When the (11-20) surface of SrPdP (P-6m2) (8.2 Å film) is calculated with hybrid DFT (HSE06), the E_vac − E_F is 3.36 eV.

When the (010) surface of Ga2Al2NP3 (Cm) (3.7 Å film) is calculated with PET-OMAD-S+D3(BJ) (machine-learned potential), the surface energy per unit area is 0.99 J/m2.

We ran DFT (r2SCAN) on neutral antisite niobium on the iron sublattice (next to 6 Fe, 4 Nb and 2 Y) in Fe8Nb3Y (P3m1, no. 156) (pure-element reservoirs, 36-atom supercell) and found that its defect formation enthalpy ΔH_f is 0.65 eV.

When the (010) surface of Y6NiBr10 (P-1) (8.1 Å film) is calculated with r²SCAN+rVV10, the VBM depth below vacuum is 4.04 eV.

When a (110) slab of H6PtRb2 (Fm-3m, no. 225) (6.0 Å slab) is calculated with TPSS, the electron affinity χ is 1.04 eV.

When Zn substituting for Ga (6-fold site) in Ni6Ga8Al (R-3) (1 in 16) is calculated with DFT (PBEsol), the substitution energy is 0.41 eV.

When Nb2Ir2In (P4/mbm) is calculated with DFT (PBEsol), the calculated band gap is 0.00 eV.

When a tin dopant on a zinc site in AlMg6Zn (C2/m, no. 12) (site fraction 1/4) is calculated with SG4, the D(E) averaged from about 0.4 eV below to about 0.4 eV above E_F is 0.386 states/eV per atom.

We ran DFT (r2SCAN) on a rhodium dopant on a zinc site in ilmenite-type GeO3Zn (R-3, no. 148) (site fraction 1/8) and found that its total magnetic moment per cell is 1 Bohr magnetons and its largest on-site spin moment is 0.778 Bohr magnetons.

We ran PET-OMat-S (machine-learned potential) on a (0001) slab of CuNi2Sn4 (R-3m, no. 166) (8.6 Å slab) and found that its surface energy per unit area is 0.76 J/m2.

We ran HISS on a (101) slab of Si3VW4 (I4/mcm, no. 140) (8.6 Å slab) and found that its calculated band gap is 0.00 eV.

We ran DFT (PBEsol) on a (010) slab of Si6VW2 (Immm, no. 71) (15.6 Å slab) and found that its surface energy per unit area is 2.70 J/m2.

We ran BEEF-vdW on a (110) slab of CrCs4Te4 (I-42m, no. 121) (5.3 Å slab) and found that its total magnetic moment per atom is 0.22 μB/atom.

We ran hybrid DFT (HSE06) on a zinc dopant on a magnesium site (site 3 of 5) in Mg15Sc (P-6m2, no. 187) (site fraction 1/45) and found that its substitution energy is -0.08 eV.

When Ge2MnPdSr (I-4m2, no. 119) is calculated with r²SCAN-L, the total magnetic moment per atom is 0.65 μB/atom.

We ran PBEsol+D3(BJ) on a (110) slab of BaH4Mg (Cmcm, no. 63) (11.8 Å slab) (remark: doubtful: it includes the strain energy of another functional's geometry) and found that its surface energy per unit area is 0.82 J/m2.

When a phosphorus dopant on a selenium site in a sheet of HfPtS3Se (25% P doping) is calculated with hybrid DFT (HSE06) (remark: doubtful), the VBM depth below vacuum is 6.70 eV.

When C4HfNZr7 (R3m, no. 160) is calculated with DFT (r2SCAN), the E_mix (ref. Hf8C4N and Zr8C4N, both R-3m) is -0.723 meV/atom.

We ran DFT (LDA) on B4P3N (Imm2) and found that its heat of formation is -0.18 eV/atom.

When AgCuNiSn (R-3m, no. 166) is calculated with DFT (r2SCAN), the cell parameter a is 4.385 Å, the lattice parameter c is 21.50 Å, the calculated density is 9.708 g/cm^3, the average nearest-neighbor distance ⟨d_NN⟩ is 2.677 Å and the smallest interatomic separation is 2.667 Å.

When a silver dopant on a nickel site (site 3 of 4) in Co2Fe3Ni7 (Pm, no. 6) (site fraction 1/14) is calculated with DFT (PBEsol), the substitution energy is 1.38 eV.

When a (010) slab of Ca5MgS6 (C2/m, no. 12) (17.7 Å slab) is calculated with DFT (r2SCAN), the calculated direct band gap is 2.731 eV.

When a cadmium dopant on an indium site in InMg5Zn2 (Fmmm, no. 69) (site fraction 1/4) is calculated with DFT (PBEsol), the D(E) averaged from about 0.4 eV below to about 0.4 eV above E_F is 0.364 states/eV per atom.

When Cu5Pd4 (I4/mmm, no. 139) is calculated with MEAM (force field), the cell volume per atom is 12.7 Å3/atom.